Computed values

Task: estimate the DFT-HSE06 result for a titanium substitutional on calcium in CaNiAsN in P4/nmm, no. 129 (1 in 8).
Answer: ΔE_sub 0.24 eV

Q: What does DFT-HSE06 give for a lead substitutional on silicon in β-Sr2SiO4 in P21/c, no. 14 (1 in 4)?
A: The unit-cell parameter a is 5.822 Å, the lattice constant b is 7.199 Å, the length of lattice vector c is 11.21 Å, the mean dopant-site bond length (CN = 4) is 2.030 Å and the volume change per atom is 6.120 %.

Q: What does DFT-PBEsol give for CsI2F in P4/mmm, no. 123?
A: The directional harmonic mean hole mass ⟨1/mh*⟩⁻¹ is 1.240 mₑ.

Task: estimate the mBEEF result for a tantalum substitutional on zirconium in Zr2Pd9Zn in P4/mmm, no. 123 (1 in 4).
Answer: density of states N(E) averaged over approximately EF ± 0.4 eV 0.434 states/eV per atom

Q: What does DFT-r2SCAN give for a zinc substitutional on titanium (3-fold site) in Ti8C5 in R-3m, no. 166 (1 in 16)?
A: The unit-cell parameter a is 6.120 Å, the length of lattice vector c is 14.80 Å, the mean dopant-site bond length (CN = 3) is 2.266 Å and the volume change per atom is -0.408 %.

Task: estimate the DFT-HSE06 result for ScPd9Ag2 in P4/mmm, no. 123.
Answer: density of states N(E) averaged over approximately EF ± 0.4 eV 0.609 states/eV per atom

Task: estimate the LAK result for a sodium substitutional on hafnium in HfS3 in P21/m, no. 11 (1 in 8).
Answer: net spin magnetic moment per cell 1 μB and largest atomic spin magnetic moment 0.179 μB

Task: estimate the rVV10 result for HfZrSe10 in Amm2, no. 38.
Answer: highest phonon frequency at q = 0 for the cell used in the calculation 282.1 cm⁻¹ and alloy formation enthalpy from the Cmcm parent compounds ZrSe5 and HfSe5 0.051 meV/atom

Q: What does rVV10 give for a freestanding sheet of Cu2SnCl6 in R3, no. 146 (1 layer)?
A: The formation energy from the elements is -0.81 eV per atom.

Q: What does vdW-DF-cx+SOC give for UFe2Si2(100) in I4/mmm, no. 139 (7.8 Å film) (remark: doubtful)?
A: The density of states N(E) averaged over approximately EF ± 0.2 eV is 1.422 states/eV per atom, the largest atomic spin magnetic moment is 1.303 μB and the largest orbital moment magnitude on any atom is 1.099 μB.

Task: estimate the MS-B86bl result for a tin substitutional on antimony in Ti6CSb in R-3, no. 148 (1 in 4).
Answer: density of states N(E) averaged over approximately EF ± 0.4 eV 0.763 states/eV per atom

Q: What does DFT-r2SCAN give for Ag in Fm-3m?
A: The unit-cell parameter a is 4.104 Å, the D_calc is 10.37 g/cc, the mean distance to the closest neighbouring atom is 2.902 Å and the shortest interatomic distance is 2.902 Å.
Experimentally, it has a = 4.089 Å (fcc, in as-prepared multiphase oxide composite powder, XRD Rietveld refinement) and a density of 10.5 g/cm³ (pure).

Q: What does DFT-HSE06 give for La2ScTe2S2 in I4/mmm, no. 139?
A: The calculated bandgap is 0.00 eV.

Q: What does rev-vdW-DF2 give for Sc2CF2 in R-3m (remark: doubtful)?
A: The directional harmonic mean hole mass ⟨1/mh*⟩⁻¹ is 1.068 mₑ.

Task: estimate the WC result for L10 VIr.
Answer: density of states N(E) averaged over approximately EF ± 0.4 eV 1.083 states/eV per atom

Q: What does DFT-r2SCAN give for GeO2 in C2/c, no. 15?
A: The mean nearest-neighbour (NN) distance of germanium for a coordination number of 4 is 1.743 Å.

Q: What does HISS give for NaAlSe2(001) in C2/m, no. 12 (11.3 Å film)?
A: The calculated lowest direct bandgap is 4.095 eV.

Task: estimate the DFT-HSE06 result for Ru2CoCuAl2 in P4/mmm, no. 123.
Answer: calculated bandgap 0.00 eV

Task: estimate the DFT-r2SCAN result for Zr3Ti5N8 in R-3m, no. 166.
Answer: formation energy from the elements -1.90 eV per atom

Task: estimate the DFT-HSE06 result for Pt5NiAs in Pmmm, no. 47 (remark: doubtful: the run may have ended in a false, metastable or unconverged electronic or spin state).
Answer: density of states N(E) averaged over approximately EF ± 0.4 eV 0.371 states/eV per atom and largest atomic spin magnetic moment 1.571 μB

Q: What does PET-OMAD-S (machine-learned potential) give for Cd substituting for Al in YAlN2 in P-4m2 (1 in 8)?
A: The ΔE_sub is 3.20 eV.

Q: What does DFT-PBEsol give for MgHfBi in P4/nmm?
A: The mean atomic volume is 23.4 A^3/atom.

Task: estimate the DFT-HSE06 result for the (11-20) surface of Nb4AuSiC2 in P-6m2 (7.9 Å film).
Answer: density of states N(E) averaged over approximately EF ± 0.2 eV 0.379 states/eV per atom

Task: estimate the DFT-HSE06 result for the neutral gallium vacancy (9-fold site) in Sr3Ga3Al2 in P21/m, no. 11 (32-atom cell, from the pure elements) (remark: doubtful: it includes the strain energy of another functional's geometry).
Answer: E_form 1.36 eV